Relaxed structures from a DFT study of Si3H8 adsorbed on Si-terminated tetragonal MoSi2(112) precovered with 6.5 Br per nm²

They can include metastable forms and reference structures, such as a clean host or a free molecule. Learned potentials proposed many of the starting structures, and made any amorphous part.

A slab (Br8H8Mo24Si63), relaxed in rev-vdW-DF2 with the first 48 atoms held:
103
Lattice="12.8556 0 0 -3.222 9.6417 0 0 0 27.5" pbc="T T F"
Si 3.178 3.18 6
Si 9.606 3.18 6
Si -0.039 6.394 6
Si 6.389 6.394 6
Si 3.172 9.608 6
Si 9.6 9.608 6
Si 5.609 2.397 6.673
Si 12.036 2.397 6.673
Si 2.392 5.611 6.673
Si 8.82 5.611 6.673
Si -0.825 8.825 6.673
Si 5.603 8.825 6.673
Mo 1.581 1.583 7.321
Mo 8.009 1.583 7.321
Mo 4.793 4.797 7.321
Mo 11.22 4.797 7.321
Mo 1.576 8.011 7.321
Mo 8.004 8.011 7.321
Si 3.982 0.769 7.968
Si 10.41 0.769 7.968
Si 0.765 3.983 7.968
Si 7.193 3.983 7.968
Si 3.977 7.197 7.968
Si 10.404 7.197 7.968
Si 3.196 3.199 8.641
Si 9.624 3.199 8.641
Si -0.02 6.413 8.641
Si 6.407 6.413 8.641
Si 3.191 9.627 8.641
Si 9.619 9.627 8.641
Mo 5.597 2.385 9.289
Mo 12.024 2.385 9.289
Mo 2.38 5.599 9.289
Mo 8.808 5.599 9.289
Mo -0.836 8.813 9.289
Mo 5.591 8.813 9.289
Si 1.57 1.571 9.937
Si 7.997 1.571 9.937
Si 4.781 4.785 9.937
Si 11.209 4.785 9.937
Si 1.564 7.999 9.937
Si 7.992 7.999 9.937
Si 4 0.787 10.609
Si 10.428 0.787 10.609
Si 0.784 4.001 10.609
Si 7.212 4.001 10.609
Si 3.995 7.215 10.609
Si 10.423 7.215 10.609
Mo 3.18 3.199 11.238
Mo 9.612 3.202 11.265
Mo -0.019 6.387 11.271
Mo 6.403 6.387 11.268
Mo 3.189 9.618 11.283
Mo 9.627 9.63 11.254
Si 5.557 2.417 11.844
Si 12.044 2.397 11.866
Si 8.834 5.611 11.855
Si 2.328 5.659 11.872
Si -0.804 8.822 11.866
Si 5.6 8.822 11.871
Si 1.604 1.612 12.596
Si 4.957 4.745 12.596
Si 8.045 1.567 12.727
Si 11.241 4.777 12.695
Si 8.033 8.007 12.733
Si 1.588 7.998 12.793
Mo 10.449 0.78 13.107
Mo 10.429 7.223 13.093
Mo 3.99 0.799 13.161
Mo 7.276 4.02 13.248
Mo 4.059 7.243 13.217
Mo 0.794 3.932 13.263
Si 9.7 3.125 13.847
Si 6.495 6.383 13.824
Si -0.132 6.604 13.845
Si 9.641 9.556 13.829
Si 3.239 9.494 13.864
Si 3.102 4.881 13.986
Si 5.888 2.067 14.24
Si -0.712 2.195 14.487
Si 2.871 2.616 14.513
Si 9.199 5.497 14.46
Si 6.013 8.695 14.469
Si -0.83 8.91 14.516
Br 0.227 5.159 15.641
Br 3.53 6.387 15.782
Br 6.575 3.382 15.986
Br 11.908 2.091 16.744
Br 9.146 5.636 16.726
Br 6.04 8.715 16.737
Br 2.759 2.633 16.786
Br -0.866 8.606 16.772
H 2.525 9.428 16.774
Si 5.909 0.102 18.232
H 1.083 5.615 18.34
H 7.055 1.051 18.376
H 4.668 0.782 18.707
H 4.261 7.074 19.05
Si 3.057 7.822 19.531
Si 1.217 6.369 19.621
H -0.044 7.133 19.862
H 1.399 5.381 20.727
H 3.346 8.297 20.923

A slab (Br8H8Mo24Si63), relaxed in rev-vdW-DF2 with the first 48 atoms held:
103
Lattice="12.8556 0 0 -3.222 9.6417 0 0 0 27.5" pbc="T T F"
Si 3.178 3.18 6
Si 9.606 3.18 6
Si -0.039 6.394 6
Si 6.389 6.394 6
Si 3.172 9.608 6
Si 9.6 9.608 6
Si 5.609 2.397 6.673
Si 12.036 2.397 6.673
Si 2.392 5.611 6.673
Si 8.82 5.611 6.673
Si -0.825 8.825 6.673
Si 5.603 8.825 6.673
Mo 1.581 1.583 7.321
Mo 8.009 1.583 7.321
Mo 4.793 4.797 7.321
Mo 11.22 4.797 7.321
Mo 1.576 8.011 7.321
Mo 8.004 8.011 7.321
Si 3.982 0.769 7.968
Si 10.41 0.769 7.968
Si 0.765 3.983 7.968
Si 7.193 3.983 7.968
Si 3.977 7.197 7.968
Si 10.404 7.197 7.968
Si 3.196 3.199 8.641
Si 9.624 3.199 8.641
Si -0.02 6.413 8.641
Si 6.407 6.413 8.641
Si 3.191 9.627 8.641
Si 9.619 9.627 8.641
Mo 5.597 2.385 9.289
Mo 12.024 2.385 9.289
Mo 2.38 5.599 9.289
Mo 8.808 5.599 9.289
Mo -0.836 8.813 9.289
Mo 5.591 8.813 9.289
Si 1.57 1.571 9.937
Si 7.997 1.571 9.937
Si 4.781 4.785 9.937
Si 11.209 4.785 9.937
Si 1.564 7.999 9.937
Si 7.992 7.999 9.937
Si 4 0.787 10.609
Si 10.428 0.787 10.609
Si 0.784 4.001 10.609
Si 7.212 4.001 10.609
Si 3.995 7.215 10.609
Si 10.423 7.215 10.609
Mo 3.207 3.197 11.243
Mo 9.608 3.199 11.243
Mo -0.036 6.407 11.257
Mo 6.409 6.393 11.28
Mo 3.203 9.632 11.254
Mo 9.616 9.608 11.265
Si 2.416 5.606 11.85
Si 5.611 2.4 11.868
Si 12.003 2.4 11.893
Si 8.753 5.66 11.882
Si -0.833 8.819 11.864
Si 5.625 8.833 11.878
Si 8.038 1.622 12.601
Si -1.475 4.742 12.582
Si 1.598 1.57 12.736
Si 4.793 4.778 12.721
Si 1.578 7.999 12.748
Si 8.025 8.017 12.785
Mo 4.011 0.776 13.103
Mo 0.847 4.001 13.122
Mo 3.979 7.223 13.097
Mo 10.434 0.801 13.18
Mo -2.376 7.253 13.224
Mo 7.219 3.935 13.259
Si 3.214 3.145 13.829
Si 0.043 6.344 13.84
Si 6.266 6.631 13.842
Si 3.187 9.583 13.819
Si 9.643 9.575 13.834
Si 9.54 4.87 13.988
Si -0.456 2.239 14.475
Si 5.631 2.256 14.484
Si 9.293 2.607 14.538
Si 2.528 5.598 14.461
Si -0.52 8.748 14.459
Si 5.527 8.953 14.521
Br 6.679 5.197 15.632
Br 9.939 6.404 15.761
Br 5.355 2.162 16.734
Br -0.187 2.372 16.714
Br 2.543 5.606 16.721
Br -0.505 8.787 16.719
Br 9.002 2.614 16.782
Br 5.407 8.612 16.763
H 8.638 8.877 17.306
H 8.917 5.442 18.661
H 6.624 6.203 18.83
Si 8.694 8.648 18.784
H -2.738 8.813 19.221
Si 8.021 6.456 19.299
H 10.977 1.965 19.622
H 9.149 0.367 19.665
Si 10.601 0.559 19.956
H 8.064 6.256 20.779
H 10.818 0.343 21.419

A slab (Br8H8Mo24Si63), relaxed in rev-vdW-DF2 with the first 48 atoms held:
103
Lattice="12.8556 0 0 -3.222 9.6417 0 0 0 27.5" pbc="T T F"
Si 3.178 3.18 6
Si 9.606 3.18 6
Si -0.039 6.394 6
Si 6.389 6.394 6
Si 3.172 9.608 6
Si 9.6 9.608 6
Si 5.609 2.397 6.673
Si 12.036 2.397 6.673
Si 2.392 5.611 6.673
Si 8.82 5.611 6.673
Si -0.825 8.825 6.673
Si 5.603 8.825 6.673
Mo 1.581 1.583 7.321
Mo 8.009 1.583 7.321
Mo 4.793 4.797 7.321
Mo 11.22 4.797 7.321
Mo 1.576 8.011 7.321
Mo 8.004 8.011 7.321
Si 3.982 0.769 7.968
Si 10.41 0.769 7.968
Si 0.765 3.983 7.968
Si 7.193 3.983 7.968
Si 3.977 7.197 7.968
Si 10.404 7.197 7.968
Si 3.196 3.199 8.641
Si 9.624 3.199 8.641
Si -0.02 6.413 8.641
Si 6.407 6.413 8.641
Si 3.191 9.627 8.641
Si 9.619 9.627 8.641
Mo 5.597 2.385 9.289
Mo 12.024 2.385 9.289
Mo 2.38 5.599 9.289
Mo 8.808 5.599 9.289
Mo -0.836 8.813 9.289
Mo 5.591 8.813 9.289
Si 1.57 1.571 9.937
Si 7.997 1.571 9.937
Si 4.781 4.785 9.937
Si 11.209 4.785 9.937
Si 1.564 7.999 9.937
Si 7.992 7.999 9.937
Si 4 0.787 10.609
Si 10.428 0.787 10.609
Si 0.784 4.001 10.609
Si 7.212 4.001 10.609
Si 3.995 7.215 10.609
Si 10.423 7.215 10.609
Mo 3.207 3.197 11.243
Mo 9.608 3.199 11.243
Mo -0.036 6.407 11.257
Mo 6.409 6.393 11.28
Mo 3.203 9.632 11.254
Mo 9.616 9.608 11.265
Si 2.416 5.606 11.85
Si 5.611 2.4 11.868
Si 12.003 2.4 11.893
Si 8.753 5.66 11.882
Si -0.833 8.819 11.864
Si 5.625 8.833 11.878
Si 8.038 1.623 12.601
Si -1.476 4.742 12.583
Si 1.597 1.57 12.736
Si 4.793 4.778 12.721
Si 1.578 8 12.748
Si 8.025 8.017 12.785
Mo 4.011 0.777 13.103
Mo 0.847 4.001 13.122
Mo 3.978 7.223 13.097
Mo 10.434 0.802 13.18
Mo -2.376 7.253 13.224
Mo 7.219 3.936 13.259
Si 3.214 3.145 13.829
Si 0.043 6.343 13.841
Si 6.266 6.631 13.842
Si 3.187 9.583 13.819
Si 9.643 9.575 13.835
Si 9.539 4.871 13.988
Si -0.455 2.24 14.475
Si 5.631 2.256 14.484
Si 9.293 2.608 14.538
Si 2.529 5.598 14.461
Si -0.518 8.748 14.459
Si 5.527 8.953 14.522
Br 6.678 5.197 15.632
Br 9.936 6.406 15.761
Br 5.356 2.162 16.734
Br -0.186 2.371 16.714
Br 2.544 5.605 16.722
Br -0.504 8.786 16.719
Br 9.003 2.615 16.782
Br 5.41 8.613 16.764
H 8.646 8.877 17.314
H 8.89 5.442 18.657
H 6.605 6.226 18.848
Si 8.699 8.649 18.792
H -2.731 8.804 19.23
Si 8.009 6.463 19.306
H 11.012 1.974 19.63
H 9.165 0.396 19.665
Si 10.618 0.572 19.962
H 8.063 6.256 20.785
H 10.829 0.352 21.425

A slab (Br8H8Mo24Si63), relaxed in rev-vdW-DF2 with the first 48 atoms held:
103
Lattice="12.8556 0 0 -3.222 9.6417 0 0 0 27.5" pbc="T T F"
Si 3.178 3.18 6
Si 9.606 3.18 6
Si -0.039 6.394 6
Si 6.389 6.394 6
Si 3.172 9.608 6
Si 9.6 9.608 6
Si 5.609 2.397 6.673
Si 12.036 2.397 6.673
Si 2.392 5.611 6.673
Si 8.82 5.611 6.673
Si -0.825 8.825 6.673
Si 5.603 8.825 6.673
Mo 1.581 1.583 7.321
Mo 8.009 1.583 7.321
Mo 4.793 4.797 7.321
Mo 11.22 4.797 7.321
Mo 1.576 8.011 7.321
Mo 8.004 8.011 7.321
Si 3.982 0.769 7.968
Si 10.41 0.769 7.968
Si 0.765 3.983 7.968
Si 7.193 3.983 7.968
Si 3.977 7.197 7.968
Si 10.404 7.197 7.968
Si 3.196 3.199 8.641
Si 9.624 3.199 8.641
Si -0.02 6.413 8.641
Si 6.407 6.413 8.641
Si 3.191 9.627 8.641
Si 9.619 9.627 8.641
Mo 5.597 2.385 9.289
Mo 12.024 2.385 9.289
Mo 2.38 5.599 9.289
Mo 8.808 5.599 9.289
Mo -0.836 8.813 9.289
Mo 5.591 8.813 9.289
Si 1.57 1.571 9.937
Si 7.997 1.571 9.937
Si 4.781 4.785 9.937
Si 11.209 4.785 9.937
Si 1.564 7.999 9.937
Si 7.992 7.999 9.937
Si 4 0.787 10.609
Si 10.428 0.787 10.609
Si 0.784 4.001 10.609
Si 7.212 4.001 10.609
Si 3.995 7.215 10.609
Si 10.423 7.215 10.609
Mo -0.01 6.411 11.244
Mo 6.392 6.413 11.242
Mo 3.208 3.204 11.254
Mo 9.621 3.18 11.264
Mo 3.192 9.607 11.281
Mo 9.603 9.621 11.257
Si 5.63 2.406 11.878
Si 12.028 2.392 11.862
Si 2.394 5.614 11.868
Si 8.787 5.613 11.895
Si -0.8 8.82 11.851
Si 5.535 8.874 11.881
Si 4.821 4.837 12.602
Si 8.165 7.955 12.579
Si 1.583 1.572 12.748
Si 11.236 4.784 12.736
Si 1.577 7.992 12.723
Si 8.03 1.59 12.785
Mo 3.983 0.795 13.098
Mo 0.794 3.991 13.102
Mo -2.369 7.214 13.125
Mo 10.485 0.825 13.224
Mo 7.217 4.016 13.18
Mo 4.003 7.15 13.259
Si 6.271 0.207 13.843
Si 9.648 3.147 13.833
Si 3.191 3.156 13.82
Si -0.004 6.36 13.83
Si -3.175 9.558 13.84
Si 6.326 8.08 13.982
Si -0.518 2.322 14.453
Si 5.531 2.531 14.522
Si 9.187 5.45 14.482
Si 2.412 5.474 14.483
Si 6.078 5.821 14.539
Si -0.694 8.817 14.462
Br 3.47 8.419 15.632
Br 6.738 9.599 15.76
Br -0.488 2.373 16.714
Br 2.138 5.378 16.733
Br 9.442 5.526 16.728
Br -0.69 8.825 16.723
Br 5.442 2.208 16.766
Br 5.791 5.845 16.785
H 8.902 2.299 17.401
H 7.617 0.738 18.736
Si 8.642 1.831 18.799
H 7.91 9.447 18.943
H 6.539 4.143 19.542
Si 10.587 0.933 19.76
H 11.645 1.978 19.903
Si 7.835 3.627 20.075
H 8.837 4.736 20.063
H 10.254 0.413 21.122
H 7.633 3.19 21.489
